Calculated properties

MoSSe in Pmma, V$_\text{S}^{×}$ defect, 24-atom host supercell / PBEsol+DMFT / largest local d moment surviving at long times in the paramagnet 0.094 Bohr magnetons / largest instantaneous d-shell magnetic moment 1.775 Bohr magnetons
Sr$_{2}$LaFe$_{3}$O$_{9}$ in P$\bar{3}$m1, V$_\text{Fe}^{×}$ defect (site 1 of 2), 45-atom host supercell / PBEsol+DMFT / largest local d moment surviving at long times in the paramagnet 3.852 Bohr magnetons / largest instantaneous d-shell magnetic moment 3.997 Bohr magnetons
SrCu$_{3}$O$_{4}$ in P4/mmm, V$_\text{Sr}^{×}$ defect, 32-atom host supercell / PBEsol+DMFT / largest local d moment surviving at long times in the paramagnet 0.606 Bohr magnetons / largest instantaneous d-shell magnetic moment 0.926 Bohr magnetons
orthorhombic barium disilicide, Ni$_\text{Si}$ defect (site 2 of 3), sublattice concentration 1/16 / PBEsol+DMFT / largest local d moment surviving at long times in the paramagnet 0.011 Bohr magnetons / largest instantaneous d-shell magnetic moment 0.614 Bohr magnetons
TiV$_{2}$Mn in Immm, (100) slab, 5.8 Å thick film / PBEsol+DMFT / largest local d moment surviving at long times in the paramagnet 3.367 Bohr magnetons / largest instantaneous d-shell magnetic moment 3.556 Bohr magnetons
titanium orthosilicate in P$\bar{4}$2$_{1}$m, (100) slab, 8.7 Å thick film / PBEsol+DMFT / largest local d moment surviving at long times in the paramagnet 0.026 Bohr magnetons / largest instantaneous d-shell magnetic moment 1.183 Bohr magnetons
MoSi$_{7}$C$_{8}$ in I$\bar{4}$m2, Ga$_\text{Si}$ defect (site 2 of 2), sublattice concentration 1/14 / PBEsol+DMFT / largest local d moment surviving at long times in the paramagnet 1.011 Bohr magnetons / largest instantaneous d-shell magnetic moment 1.950 Bohr magnetons
HfNb$_{3}$V$_{2}$N$_{6}$ in P3m1, Pb$_\text{Hf}$ defect, sublattice concentration 1/4 / PBEsol+DMFT / largest local d moment surviving at long times in the paramagnet 0.182 Bohr magnetons / largest instantaneous d-shell magnetic moment 1.722 Bohr magnetons
La$_{2}$Fe$_{3}$ in P$\bar{3}$m1, (10$\bar{1}$0) slab, 10.5 Å thick film / PBEsol+DMFT / largest local d moment surviving at long times in the paramagnet 1.588 Bohr magnetons / largest instantaneous d-shell magnetic moment 2.262 Bohr magnetons
PtNi$_{3}$ in P6$_{3}$/mmc, Li$_\text{Ni}$ defect, sublattice concentration 1/18 / PBEsol+DMFT / largest local d moment surviving at long times in the paramagnet 0.348 Bohr magnetons / largest instantaneous d-shell magnetic moment 1.056 Bohr magnetons
D024 TiPt$_{3}$, La$_\text{Ti}$ defect (site 2 of 2), sublattice concentration 1/8 / PBEsol+DMFT / largest local d moment surviving at long times in the paramagnet 0.069 Bohr magnetons / largest instantaneous d-shell magnetic moment 1.557 Bohr magnetons
BaMnN$_{3}$ in Cmcm, (100) slab, 4.2 Å thick film / PBEsol+DMFT / largest local d moment surviving at long times in the paramagnet 1.243 Bohr magnetons / largest instantaneous d-shell magnetic moment 2.236 Bohr magnetons / effective mass enhancement 2.360